r2SCAN predicts that Sc/P co-substituted Pca2₁ Hf$_{0.5}$Zr$_{0.5}$O$_2$ (Sc on 3.12% of cation sites, P on 3.12% of cation sites) (mechanically free, single Hf$_{15}$Zr$_{15}$ScPO$_{64}$ SQS, monodomain, long axis as 1, polarization as 3, sign of P taken from the fluorite reference) (remark: not checked against measurements) has a piezo coefficient d33 of -1.3 pm/V, a piezo coefficient d31 of -4.9 pm/V, a piezo coefficient d32 of -2.4 pm/V, a piezo coefficient d15 of -3.7 pm/V, a piezo coefficient d24 of 7.5 pm/V and a d$_{33,f}$ with in-plane substrate clamping, along c of -3.50 pm/V.
r²SCAN+rVV10 gives pyridine adsorbed on bare monoclinic HfO2(001) (molecular adsorbate, areal density 0.95 nm⁻²) (remark: the surface is metastable, as it has a lower form; a bond of the surface opens) an energy of adsorption, negative when adsorption is favorable of -2.17 eV.
rev-vdW-DF2 with HSE06 band edges gives a substitutional antimony atom (Sb$_{Ge}$) in Ge (μ$_i$ = μ$_i$(pure element) for every species) (remark: an unsure finite-size correction; not checked against measurements) a formation energy (E$_F$ = E$_g$/2) of 0.87 eV and a thermodynamically stable charge state at E$_F$ = E$_{VBM}$ + E$_g$/2 of 1 e.
HSE06 predicts that Ti-doped polar orthorhombic HfO$_2$ (Pca2₁) with Ti on 6.25% of cation sites (mechanically free, single Hf$_{30}$Ti$_2$O$_{64}$ SQS, monodomain, long axis as 1, polarization as 3, sign of P taken from the fluorite reference) (remark: not checked against measurements) has a piezo coefficient d33 of -2.3 pm/V, a piezo coefficient d31 of -9.0 pm/V, a piezo coefficient d32 of -1.9 pm/V, a piezo coefficient d15 of -7.6 pm/V, a piezo coefficient d24 of 4.5 pm/V and a d$_{33,f}$ with in-plane substrate clamping, along c of -4.42 pm/V.
optB88-vdW//rev-vdW-DF2 gives the reaction Al(C2H5)(Cp)* → Al(C2H5)* + (Cp)* on Al/Rh-terminated RhAl(110) (remark: the same calculation in rev-vdW-DF2 missed its lab check) an activation barrier relative to the adsorbed reactant of 0.21 eV.
DD-PBE0 predicts that N on O's site in amorphous In-Ga-Zn oxide (In:Ga:Zn = 2:1:3) (at an O site originally bonded to Zn at 1.98 Å, Zn at 2.02 Å, In at 2.07 Å, In at 2.23 Å, Fermi level at the conduction band minimum, against ½N2 and ½O2) (remark: a learned potential made the glass; not checked against measurements, and a related check on crystals missed; a single hole may be bound too weakly; one site in one model) has an E$_{form}$, charge state 0 of 5.05 eV.
r²SCAN+rVV10 gives the band of the bend of NH bonded to three Ga (12 modes per cell) on saturated GaN(10$\bar{1}$0) with one Ga–NH$_2$ bond per topmost Ga and one N–H bond per topmost N (A$_{cell}$ = 1.0 nm²) an intensity-weighted ⟨ν̃_harm⟩ of 1001 1/cm and a harmonic wavenumber with deuterium substituted for hydrogen of 749 1/cm.
r²SCAN+rVV10 predicts that single Sb atom on freestanding pristine monolayer 1T-ZrS$_2$ (at its final position after adsorption) (remark: this method missed its lab check) has an atom-to-midplane distance of the sheet of 2.79 Å.